Q: What does r²SCAN give for Hf6RhSb2 [P-62m]?
A: The phonon energy at which the cumulative resistivity at 77 K reaches 50% of its total is 10 meV.

Task: estimate the r²SCAN result for Nd3BeCrS7 [P63] (at 600 K).
Answer: phonon thermal conductivity in the a direction inside one 100 nm grain 0.83 W/(m·K), lattice thermal conductivity along the b axis within a single 100 nm grain 0.83 W/(m·K) and intragrain lattice thermal conductivity along c for a grain size of 100 nm 1.6 W/(m·K)